First-principles data

With r²SCAN+rVV10, we obtain for the reaction RuCpEt(CO)2 → Ru(C5H5)Et(CO)* + CO* (RuCpEt(CO)2 = dicarbonyl(cyclopentadienyl)(ethyl)ruthenium) on clean C54-TiSi2(001) (1.57 nm² surface unit cell) (remark: other bonds change too; the slab has a lower form) a Ru–C separation at the saddle point for the bond that breaks of 2.82 Å and a lower bound on ν_imag of the transition state of 107 cm⁻¹. With DD-PBE0 on HSE06 geometries, we obtain for a vacancy on the Ga sublattice neighboring a vacancy on the P sublattice in gallium(III) phosphide (spin-1/2 center with charge +1, near-Cs symmetry) a N↑ − N↓ summed over all Ga atoms of 0.10 electrons and a N↑ − N↓ summed over all P atoms of 0.91 electrons. Calculations on the reaction Co(tmeda)Cl2(g) + 6 SiH3Cl(g) → CoSi2(s) + tmeda(g) + 4 SiCl2(g) + 9 H2(g) (tmeda: tetramethylethylenediamine) with rev-vdW-DF2 (remark: this method missed its lab check, putting depositions too far uphill) yield a ΔE_rxn (electronic) of 2.54 eV, a Gibbs reaction energy at 200 °C, all gases at 1 bar each of -2.03 eV, a Gibbs reaction energy at 300 °C, all gases at 1 bar each of -2.86 eV and a Gibbs reaction energy at 400 °C, all gases at 1 bar each of -3.71 eV. With r²SCAN+rVV10, we obtain for ZnMe2 adsorbed on bare monoclinic ZrO2(-111) (associative (non-dissociative) adsorption at 0.75 nm⁻²) a shortest C-Zr bond length between adsorbate and surface of 2.71 Å, a shortest Zn-O bond length between adsorbate and surface of 2.14 Å and a largest change in Zn-C bond length on adsorption of 0.112 Å. Calculations on the gas-phase dissociative ionization e⁻ + AlPhCl2 → AlPhCl + Cl⁺ + 2 e⁻ with CCSD(T)//ωB97X-D3(BJ) (remark: not checked against measurements) yield a thermochemical threshold Eth(0 K) of 18.04 eV. With r2SCAN, we obtain for Mg replacing Hf neighboring N replacing O in m-hafnia (charge +2, at a 3-fold site of O, C1 symmetry, atom: the defect's N, with 2 O, 1 Mg and 1 Hf as neighbours) a highest local vibrational mode (LVM) frequency with only this atom allowed to move of 910 cm⁻¹, a second-highest vibrational wavenumber from the single-atom partial Hessian (all other atoms frozen) of 698 cm⁻¹ and a ν̃_E (softest axis, all other atoms fixed) of 366 cm⁻¹. Calculations on the band of the wag of CH2 bonded to C and Si (mixed with the rock of CH3 bonded to C; one mode per cell) at the reacting site after the step Si-H* + Si(nPr)Cl3 → Si-Si(nPr)Cl2* + HCl on Si(100)-(2×1), with one H on each dimer atom (1.2 nm² cell) with rev-vdW-DF2 (remark: the product may have lower forms) yield a band position (harmonic approximation) of 1174 cm⁻¹. With r2SCAN, we obtain for a substitutional Cr atom in germanium (lowest formation energy configuration for each q) a defect relaxation volume for q = 0 of 2.0 Å³, a formation energy sensitivity to equibiaxial tensile strain in the (001) plane for the defect with charge 0, ∂E_form/∂ε of -12 meV/% and a slope of defect formation energy vs. axial tensile strain, uniaxial stress in the [110] direction, q = 0 of -6 meV/%. Calculations on the gas-phase reaction Si(CH3)2(N(CH3)2)2 + Si(O)(OSiH3)3 → Si(CH2)(CH3)(N(CH3)2)2 + Si(OH)(OSiH3)3 (second reactant: a molecular model of a non-bridging oxygen, which is an Si-O radical; surface modeled: silica) with PW6B95-D3(BJ)//ωB97X-D3(BJ) (remark: not checked against measurements) yield a ΔrH(298 K) of -81.6 kJ/mol. Calculations on Cl at the Σ9 (114)[1-10] symmetric tilt grain boundary in fcc Rh (substituting on the most compressed Rh site, one solute atom per 1.23 nm²) with r2SCAN (remark: this method missed its lab check) yield an energy change on moving the solute from a substitutional site in bulk Rh to the segregation site of -0.51 eV. Calculations on the reaction Mo((CH3)3CN)2(N(CH3)2)2(NH2)* → Mo((CH3)3CN)2(N(CH3)2)2* + NH2* on Mo/N-terminated β-Mo2N(001) with harmonic transition-state theory on rev-vdW-DF2 (remark: this method missed its lab check on barriers) yield a log₁₀ of the forward rate constant kf (s⁻¹) at 200 °C of 9.4, a log₁₀ of the forward rate constant kf (s⁻¹) at 300 °C of 10.1, a log₁₀ of the forward rate constant kf (s⁻¹) at 400 °C of 10.6 and a 300 °C reverse rate constant per site at unit coverages, log10(k/s⁻¹) of -0.5. Calculations on the process SeI4(g) + e⁻ → SeI3(g) + I⁺(g) + 2e⁻ with CCSD(T)//ωB97X-D3(BJ) (remark: not checked against measurements) yield a thermochemical threshold Eth(0 K) of 10.80 eV. Calculations on substitutional Sb on the Te site in freestanding 2H-MoTe2 monolayer with dielectric-dependent range-separated hybrid r²SCAN (remark: such values missed their lab check) yield a (+/0) thermodynamic transition level above the valence band edge of 0.15 eV, a (+/0) thermodynamic transition level below the conduction band edge of 1.75 eV, a Fermi-level position of the +1/0 charge-state transition, with the vacuum level as zero of -5.25 eV, a (0/-) thermodynamic transition level above the valence band edge of 0.75 eV, a (0/-) thermodynamic transition level below the conduction band edge of 1.15 eV and a Fermi-level position of the 0/-1 charge-state transition, with the vacuum level as zero of -4.65 eV. Calculations on the gas-phase reaction WOBr4 + H2 → W(O)HBr3 + HBr with PBE0-D3(BJ) (remark: not checked against measurements) yield a ΔH_rxn at 298 K of 57.9 kJ/mol and a reaction entropy at 298 K and 1 bar of 42 J/(mol K). Calculations on the gas-phase reaction CoI → Co + I with ωB97M(2)//PBE0-D3(BJ) (remark: spin-orbit coupling is treated only roughly) yield a BDE at 298 K of 258.1 kJ/mol. Calculations on an anatase cell of 8 TiO2 units with 1 of its oxygen atoms replaced by sulfur (stress-free, space group Cm, the ideal anatase cell's axes a ≤ b) with LDA (remark: the same calculation in PBEsol on the r2SCAN+rVV10 structure missed its lab check; functionals give different space groups) yield an electronic dielectric constant along a of 7.01, an ε∞ along b of 7.82 and a clamped-ion dielectric constant in the c direction of 6.85. Calculations on Ge replacing Si neighboring Ge replacing Si in alpha-quartz silicon dioxide [P3221, #154] (q = 0) with r2SCAN yield an O Bader charge (one atom, 0.7 Å from the defect center) of -1.27 e, an O Bader charge averaged over 2 atoms located 2.3 Å from the center of the defect of -1.46 e, an O Bader charge (one atom, 2.7 Å from the defect center) of -1.46 e, an O Bader charge (one atom, 2.8 Å from the defect center) of -1.46 e, an O Bader charge averaged over 2 atoms located 2.9 Å from the center of the defect of -1.46 e and a Si Bader charge averaged over 2 atoms located 3.5 Å from the center of the defect of 3.25 e. With LAK on r²SCAN geometries, we obtain for an H atom (neighbours Zn at 1.79 Å (which has 4 O), Zn at 1.97 Å (4 O), In at 2.18 Å (5 O); nearest O at 2.37 and 2.52 Å) at interstitial H (charge 0; as H on metal; nearest metals Zn at 1.8 Å, Zn at 2.0 Å, In at 2.2 Å, Zn at 3.1 Å and Zn at 3.1 Å) in amorphous indium-zinc oxide (1:2 In:Zn) (remark: a learned potential made the glass; the structure isn't a minimum in HSE06; this form is never the stable one in HSE06) a ¹H isotropic hyperfine coupling constant of 579 MHz, an A_min(¹H) (hyperfine principal value of smallest magnitude) of 577 MHz, a second-strongest principal hyperfine coupling to the hydrogen-1 nucleus of 578 MHz and a strongest principal hyperfine coupling to the hydrogen-1 nucleus of 582 MHz. Calculations on Si on C's site next to a vacancy of C in C [Fd-3m] (in the lowest form on its migration path) with HSE06 (remark: the same calculation in r2SCAN missed its lab check) yield a lowest principal value of the defect elastic dipole, q = -2, Fermi energy at the valence-band maximum (expansion positive) of -24.2 eV, an intermediate principal value of the force dipole tensor (elastic dipole, positive for dilation of the crystal) in the -2 charge state, EF at the valence band top of 25.9 eV and a maximum eigenvalue of the elastic dipole tensor Pij for q = -2 and EF = E_VBM (positive = expansive) of 25.9 eV. With rev-vdW-DF2, we obtain for CH3CHC* on Si-terminated HfSi(210) (cell axes b < c < a) a net atoms-in-molecules (AIM) charge of the adsorbate of -1.36 e, a work function shift on adsorption at 1 adsorbate per 1.07 nm² of -0.19 eV and a largest harmonic frequency of the adsorbed species of 3009 cm⁻¹. With RPBE//r²SCAN+rVV10, we obtain for the reaction Mo* + Hacac(g) → Mo(acac)(g) + 0.5 H2(g) at the added Mo atom (originally bonded to 4 Mo) on Mo(110) with an adatom (1.75 nm² cell) (remark: not checked against measurements; another spin state is close in energy) an overall reaction energy per atom removed of 3.62 eV. With optB88-vdW//r²SCAN+rVV10, we obtain for RuO4 adsorbed on a full inhibitor layer of isopropanol (bound by iPrOH → C3H7O* + ½ H2; 3.8 per nm²), less one molecule per cell, on clean Ru(0001) (1.57 nm² surface unit cell) (remark: not checked against measurements) an energy change on adsorption of the intact molecule (negative if bound) of -4.25 eV. With r²SCAN on r²SCAN+rVV10 geometries, we obtain for a free-standing (001) film of 6 cation layers cut from polar orthorhombic (Pca21) Hf0.5Zr0.5O2 (polar axis c, Hf and Zr in alternate planes, with 1 H2O taken up on each face and 1 × (H⁺ taken off on the positive face and H⁺ added on the negative face) per 26 Å² cell) (remark: not checked against measurements; sensitive to the arrangement of H) an electron potential energy in vacuum outside the positive polar surface minus that outside the negative one of 1.07 eV. With PBE0-D3(BJ)//ωB97X-D3(BJ), we obtain for dissociative electron attachment to gas-phase AsF2Cl yielding Cl⁻ and AsF2 (remark: not checked against measurements) a thermochemical threshold Eth(0 K) of -0.05 eV.